Q: What does ωB97M-V//ωB97X-D3(BJ) give for the gas-phase reaction RuO4 + SiH(OSiH3)3 → RuO2(OSi(OSiH3)3)(OH) (second reactant: a molecular model of a hydride; surface modeled: silica) (remark: not checked against measurements)?
A: The activation enthalpy at 298 K (from separated reactants, singlet path) is 32.0 kJ/mol.

Task: estimate the ωB97M-V//PBE0-D3(BJ) result for the gas-phase reaction Cu(OEt) → CuH + MeCHO (remark: not checked against measurements).
Answer: activation enthalpy at 298 K (one step) 98.2 kJ/mol, Gibbs energy of activation at 298 K and 1 bar (one step) 100 kJ/mol, Gibbs energy of activation at 500 K and 1 bar (one step) 101 kJ/mol and Gibbs energy of activation at 700 K and 1 bar (one step) 101 kJ/mol